SnCl$_{2}$F (space group I4/mmm) / DFT-r2SCAN / atomic volume: 30 Å³ per atom